{"formula": "RhSbS", "sg": "P2₁3, No. 198", "xc": "r²SCAN", "remark": "signs depend on the cell's orientation", "nonlinear optical coefficient d14 [pm/V]": -33.6}